At the PBEsol level, monoclinic HfSn2GeO8 [C2/m, no. 12] shows an enthalpy of formation of -2.2 eV/atom.
According to r2SCAN, tetragonal Co4Rh [I4/m, no. 87] ((001) in-plane biaxial strain of +2%) has a magnetic moment of 1.7 Bohr magnetons per atom.
According to HSE06, tetragonal Cs4GaI5 [I4, no. 79] has a calculated electronic band gap of 4.0 eV.
At the SOGGA11-X level, orthorhombic YO2 [Immm, no. 71] (at the lattice parameters of LaO2) shows a calculated minimum direct band gap of 6.743 eV.